First-principles data

Formula	Symmetry	System	Functional	Formation energy (EF = Eg/2) [eV]
rhombohedral ordered ZnSe0.75S0.25	R3m	F(S), defect formation energy minimized over growth conditions	r2SCAN with HSE06 band edges	1.07
MgZn3O4	Pmn21	F on O's site, site 2a at 0 0.83 0.12, in the growth that favours it most	r2SCAN with HSE06 band edges	-0.30
cubic La3YO6	Ia-3	Mg(La), defect formation energy minimized over growth conditions	r2SCAN with HSE06 band edges	1.65
tetragonal Ag2GaBS4	I-4	Si(Ga), defect formation energy minimized over growth conditions	r2SCAN with HSE06 band edges	1.09